Calculated properties

| Formula | Symmetry | Case | Functional | Remark | Result |
|---|---|---|---|---|---|
| Ga-Zn-O in the amorphous phase (Ga:Zn at. ratio 1:5) | - | O atom (bonded to 1 Ga and 3 Zn; 2.94 Å from the defect) at an O vacancy (charge +2; the missing O was bonded to 1 Ga and 3 Zn; nearest metals Zn at 2.2 Å, Zn at 2.4 Å, Zn at 2.8 Å, Ga at 2.9 Å and Ga at 3.1 Å) | r²SCAN | such values missed their lab check; a learned potential made the glass; includes a lasting rearrangement of the glass | ¹⁷O C_Q 2.08 MHz; asymmetry parameter η of the electric field gradient tensor 0.71 |
| AlH(N(CH3)2)2 adsorbed on the Al-terminated (10-11) facet of Ni2Al3 | - | - | optB88-vdW//rev-vdW-DF2 | the same calculation in rev-vdW-DF2 missed its lab check on binding energies | adsorption free energy in the harmonic approximation at 200 °C and 10 Pa -1.73 eV; adsorption free energy in the harmonic approximation at 300 °C and 10 Pa -1.41 eV; adsorption free energy in the harmonic approximation at 400 °C and 10 Pa -1.10 eV |
| amorphous In2O3 | - | O atom (bonded to 4 In; 3.75 Å from the defect) at interstitial H (charge +1; as a hydroxyl; nearest metals In at 2.5 Å, In at 2.6 Å, In at 2.7 Å, In at 2.8 Å and In at 2.9 Å) | LAK on r2SCAN geometries | such values missed their lab check; a learned potential made the glass | ¹⁷O C_Q 3.00 MHz |
| CH2CH2I on PF3/Ir(111) at a precoverage of 2.9 PF3/nm² | - | 1.03 nm² cell | r2SCAN+rVV10//rev-vdW-DF2 | the same calculation in rev-vdW-DF2 missed its lab check on clean surfaces | energy of formation from CH4(g), HI(g) and H2(g) 0.48 eV; E_ads − E_ads(clean surface), positive if weaker 0.14 eV |
| elementary step N2* → 2N* on the Rh(100) surface | - | - | optB88-vdW//rev-vdW-DF2 | the same calculation in rev-vdW-DF2 missed its lab check | reaction barrier measured from the adsorbed reactant 1.35 eV; transition-state energy referenced to the vapor-phase reactant 0.71 eV |
| fluorinated β-Ga2O3(010) with 2.9 terminal F and 8.7 μ-F per nm² | - | surface Ga atom (bonded to 2 O and 2 F, and to Cl of the adsorbate; 1.2 Å below the adsorbate-free surface's top heavy atom) beside reacted HfCl4 (split into Cl3Hf (on F and Ga) and Cl (on Ga)), coverage 0.73 per nm² | PBEsol ΔSCF on r2SCAN+rVV10 geometries | its lab check passed, but had no case like this; the surface is metastable, as it has a lower form; other products may be lower | XPS chemical shift of Ga 2p3/2 from the substrate component 0.49 eV |
| tetragonal rutile tin dioxide | - | technetium-for-tin substitution, net spin 2 μB at charge +1 and 3 μB at charge 0 | r2SCAN + one-dimensional multiphonon theory with HSE06 coupling | depends on where the coupling is taken; such values missed their lab check badly, and real capture can be far faster | direct multiphonon-emission cross section for valence-band hole capture at room temperature, q = 0 1.3e-18 cm² |
| ordered Hf0.5Zr0.5O2 | Pc | silicon-for-hafnium substitution paired with a gallium-for-hafnium substitution, polar orthorhombic phase, Hf and Zr in alternate (001) planes, charge 0, spin 1/2, about C1 symmetry, nucleus: Zr with 7 O at 2.01 to 2.39 Å, 2.39 Å from the atom with the most spin | DD-PBE0 on HSE06 geometries | a lower, rearranged state exists; the isotropic part lacks core polarization | ⁹¹Zr anisotropic hyperfine coupling constant b (A∥ = a + 2b) -0.36 MHz |
| wurtzite aluminum nitride | - | zinc-for-aluminum substitution paired with a lithium-for-aluminum substitution, charge 0, spin 3/2, about Cs symmetry, nucleus: Al with 4 N at 1.87 to 1.89 Å, 1.89 Å from the atom with the most spin, mean of 2 alike, the higher in isotropic coupling's size of 2 such | PBEsol on HSE06 geometries | - | ²⁷Al quadrupolar coupling constant 2.73 MHz; atomic spin population (Voronoi partitioning) 0.000 electrons |
| monoclinic zirconia | P21/c | technetium-for-zirconium substitution, net spin 1 μB at charge +2 and 2 μB at charge +1 | HSE | such values missed their lab check | emission FWHM at 0 K for electron capture in charge state +2 0.54 eV |
| gaseous CF2=C=CF2 | - | name: tetrafluoroallene | binary-encounter-Bethe (BEB) theory on G0W0 levels//ωB97X-D3(BJ) | not checked against measurements | total electron ionization cross section at 100 eV 9.45 Å²; total electron ionization cross section at 200 eV 8.52 Å²; total electron ionization cross section at 500 eV 5.56 Å²; total electron ionization cross section at 1000 eV 3.53 Å² |
| pseudomorphic Al0.25Ga0.75N/GaN(0001) | - | Ga atom (bonded to 3 N at 1.88 Å and 1 H at 1.93 Å; bonded to the added H; 1.7 Å into the GaN from the interface at the Ga face (0001) of GaN) at interstitial H (charge +1; 0.2 Å into the Al0.25Ga0.75N from the interface at the Ga face (0001) of GaN) in a stack | HSE06 ΔSCF | atoms' shifts narrowly missed their lab check; one small model of the interface; the alloy is an ordered stand-in | defect-induced shift in the Ga 2p binding energy of the same atom 1.18 eV |
| a 5-atom Fe cluster on bare RuAl(110) | - | lowest form found, unreacted with the surface | r2SCAN+rVV10 | this method missed its lab check; the program warned about an electronic state; the slab's magnetism may be an artefact; its magnetic state differs between methods | E_b/n relative to isolated adatoms (positive = attractive) 0.22 eV; E_(N−1) + E_1 − E_N (adsorbed clusters and isolated adatom) 0.50 eV; excess energy per atom relative to the bulk metal 0.51 eV; average energy per atom needed to remove all atoms of the cluster from the surface to vacuum as free atoms 4.38 eV; energy required to break up into separate 3- and 2-atom clusters on the surface 0.66 eV |
| clean 2×1-reconstructed Si(001) surface | - | band of the Ge-Si stretch of SiH bonded to two Cl and Ge (one mode per cell) at the reacting site after the step SiH2Cl2(g) → SiHCl2* + H* (at the two atoms of one dimer (bare Ge and bare Ge)), 2.4 nm² cell | GGA-PBEsol | the product may have lower forms | harmonic vibrational wavenumber ν̃ 340 cm-1 |
| aqueous cleavage of the Si-N bond of Si(OSi(OH)3)(OH)2-NHSiH3 (a cluster model of nitride with silica on it) by OH⁻ with N(CH3)4⁺ | - | 3 further explicit waters, etchant at 1 mol/L, its parts already together, associative path | LC-ωPBE-D3(BJ)/SMD//B3LYP-D4 | this method missed its lab check; the change with temperature is unreliable; ωB97M-V's Si-N barriers are far below those from measured etch rates | base-10 logarithm of the per-bond Eyring rate in s⁻¹ at 80 °C and a pre-associated etchant concentration of 1 mol L⁻¹ 5.2 |
| diffusion of the pair of substitutional S and a vacancy on Ir sites along the Σ3 (112)[1-10] symmetric tilt grain boundary in CsCl-type IrAl | - | - | GGA-PBEsol | not checked against measurements | defect formation energy at the boundary minus that of the same defect in bulk IrAl -1.02 eV |
| transition state of the gas-phase oxygen transfer Ir(hfac)(CO) + N2O → IrO(hfac)(CO) + N2 | - | singlet path; hfac: hexafluoroacetylacetonate | ωB97X-D3(BJ) | - | magnitude of the imaginary wavenumber 878 cm-1; additional inter-reactant Ir–N bond distance 2.97 angstrom; Mayer bond index of the additional Ir–N bond joining the two reactants 0.18; sum of Hirshfeld atomic charges Σq over the fragment from reactant 1 -0.10 e |
| monoclinic HfO2 | P21/c | Lu on Hf's site next to a vacancy of O, on the O site with 3 Hf neighbours at a mean 2.08 Å, net spin 0 μB at charge +1 and 1 μB at charge 0, in a metastable form at charge 0 | HISS | the host also self-traps holes; such barriers missed their lab check, and real ones can be far lower | height of the crossing point above the initial-state minimum in the configuration coordinate diagram, hole capture at q = 0 2.35 eV; Marcus activation energy for hole capture by the defect in charge state 0 1.80 eV |
| pristine Cu2O (111) facet | - | surface Cu atom (bonded to O, and to O of the adsorbate; 0.5 Å below the adsorbate-free surface's top heavy atom; one of 2 alike) beside reacted 2,2,6,6-tetramethyl-3,5-heptanedione (enol) (split into C11H19O2 (on Cu) and H (on O)), coverage 0.81 per nm² | r2SCAN ΔSCF on r2SCAN+rVV10 geometries | its lab check passed, but had no case like this; another termination may be more stable; the surface is metastable, as it has a lower form; includes a rearrangement of the slab; its calibration, in a metal, may not carry over; other products may be lower; less sure for a transition metal in a compound | E_B(Cu 2p3/2) (adsorbate-free surface E_vac = 0, calibrated to one experimental line) 937.60 eV |
| gas-phase Zn(C2H5)2 + Si2Cl6 silylation product complex before separation into Zn(SiCl3)(C2H5) and SiCl3CH2CH3 | - | singlet | ωB97X-D3(BJ) | - | Zn-C internuclear distance for the bond broken in going from reactants to products 4.85 angstrom; MBO of the Zn–C bond that breaks in the reaction 0.00; Si···Si separation for the bond broken by the reaction 4.49 angstrom; Mayer BO for the Si-Si bond that undergoes cleavage 0.00; zinc–silicon distance for the bond that the reaction forms 2.35 angstrom; Zn–Si Mayer BO (bond made in the reaction) 0.84 |
| TiF4 + SnCl4 → TiClF3 + SnCl3F (gas-phase ligand exchange) | - | - | transition-state theory with Eckart tunneling on ωB97M-V//ωB97X-D3(BJ) | not checked against measurements | high-pressure-limit log₁₀(reaction efficiency per collision) at 100 °C -8.9; high-pressure-limit log₁₀(reaction efficiency per collision) at 200 °C -8.0; high-pressure-limit log₁₀(reaction efficiency per collision) at 300 °C -7.4; high-pressure-limit log₁₀(reaction efficiency per collision) at 400 °C -7.0 |
| gaseous Nb(tBu)F4 | - | name: (tert-butyl)tetrafluoroniobium | binary-encounter-Bethe (BEB) theory on G0W0 levels//ωB97X-D3(BJ) | not checked against measurements | total electron ionization cross section at 12 eV 0.195 Å²; total electron ionization cross section at 15 eV 1.06 Å²; total electron ionization cross section at 20 eV 4.82 Å²; total electron ionization cross section at 30 eV 11.2 Å²; total electron ionization cross section at 50 eV 17.1 Å²; total electron ionization cross section at 70 eV 19.2 Å² |
| polar orthorhombic (Pca21) ZrO2 with Nd on 6.25% of the cation sites and compensating vacancies on 1.56% of the O sites | - | clamped to the polar phase's (001) plane at +2% biaxial strain, in its own lowest orientation, one quasi-random Zr30Nd2O63 cell | GGA-PBEsol | not checked against measurements | energy referenced to the polar Pca21 film -12.8 meV per formula unit |
| amorphous In-Ga-Zn oxide (In:Ga:Zn = 2:1:3) | - | O atom (bonded to 1 In and 3 Zn; 2.51 Å from the defect) at an O vacancy holding one H (charge -1; as H on metal; the missing O was bonded to 1 In and 2 Zn; nearest metals Zn at 1.2 Å, In at 1.8 Å, Zn at 2.0 Å, Zn at 3.2 Å and Zn at 3.3 Å) | LAK on r2SCAN geometries | such values missed their lab check; a learned potential made the glass; it may ionize in a larger cell; metals trap two of the electrons, and in HSE06 such forms are almost never as stable as charge +1 | ¹⁷O C_Q 3.09 MHz |